Within rev-vdW-DF2, the (100) surface of NbPtPd₄ (space group Cmmm) (5.9 Å slab) (remark: doubtful: it includes the strain energy of another functional's geometry) is found to have a surface energy γ of 2.2 J m-2.
Within r²SCAN+SOC, the (112̄0) surface of SrMg₂As₂ (space group P3̄m1) (17.6 Å slab) (remark: doubtful: it includes the strain energy of another functional's geometry) is found to have a surface energy γ of 0.9 J m-2.
Within DFT (LDA), the (110) surface of Sc3PdNi2 (space group P4/mmm) (9.0 Å film) (remark: doubtful: it includes the strain energy of another functional's geometry) is found to have a surface energy γ of 1.5 J m-2.
Within MS1, the (100) surface of Al₂MoO₆ (space group P4₂/mnm) (4.5 Å slab) (remark: doubtful: it includes the strain energy of another functional's geometry) is found to have a surface energy γ of 1.0 J m-2.